At the r²SCANh level, Ca4Bi2O9 (space group P-3c1) shows a formation energy of -2.23 eV per atom.
According to r²SCAN+rVV10, Al2 Cl8 Sn1 (space group C2/c) has a formation energy of -1.67 eV per atom.